| Compound | System | Theory | Remark | Result |
|---|---|---|---|---|
| aminated monoclinic HfO2(001) with 3.8 × 10¹⁴ cm⁻² bridging NH2 and 3.8 × 10¹⁴ cm⁻² bridging OH | reaction N-H* + MoO2Cl2 → N-MoO2Cl* + HCl, surface cell area 1.06 nm², p = 10 Pa | transition-state theory on HSE06-D3(BJ)//r2SCAN+rVV10 | r2SCAN+rVV10 missed its lab check on sticking probabilities; a higher saddle may lie on the way; the slab has a lower form | log10(r_net / s⁻¹) per site at 150 °C, competing reactions neglected -0.8; log10(r_net / s⁻¹) per site at 250 °C, competing reactions neglected 1.8; log10(r_net / s⁻¹) per site at 350 °C, competing reactions neglected 3.4; log10(r_net / s⁻¹) per site at 450 °C, competing reactions neglected 4.0 |
| a-SiO2 (4.1 OH/nm²) | reaction O-H* + RuCpEt(CO)2 → O-RuEt(CO)2* + CpH (RuCpEt(CO)2 = dicarbonyl(cyclopentadienyl)(ethyl)ruthenium) at a full inhibitor layer of bis(dimethylamino)dimethylsilane (bound by SiMe2(NMe2)2 + H* → SiC4H12N* + C2H7N; 2.1 per nm²), surface cell area 1.45 nm², p = 10 Pa | transition-state theory on r2SCAN+rVV10 | not checked against measurements; an unconfirmed saddle; one patch of a glass that a learned potential made; the separated products may be too high; the slab has a lower form; with estimated vibrations | log10(r_net / s⁻¹) per site at 150 °C, competing reactions neglected -20.3; log10(r_net / s⁻¹) per site at 250 °C, competing reactions neglected -16.8; log10(r_net / s⁻¹) per site at 350 °C, competing reactions neglected -14.4 |